Calculated properties

r2SCAN+rVV10 gives a Hf atom (bonded to 4 N, and to O and Ir of the surface) of intact adsorbed Hf(NMe2)4 on (2×2) phase of fcc-site O on Ir(111) at 1/4 ML coverage (coverage = 0.98/nm2) a smallest bond length d(Hf–N) of 2.04 Å, a Hf-N bond length (max) of 2.38 Å, an adsorbate–surface Hf–O bond length of 2.20 Å, an adsorbate–surface Hf–Ir bond length of 2.79 Å and a vertical distance above the highest heavy atom of the adsorbate-free surface of 1.5 Å.
r2SCAN+rVV10 predicts that the polar Pca2₁ phase of ZrO₂ with 18.8 cat.% Fe and compensating vacancies on 4.69% of O sites (no applied stress, one quasirandom Zr₂₆Fe₆O₆₁ supercell, lowest-energy route found for polarity inversion of 32 f.u., path unconstrained) (remark: the saddle is unconfirmed) has a transition-state cell volume normalised by the number of cation sites of 33.53 Å3 and a computed band gap (at the transition state) of 1.5 eV.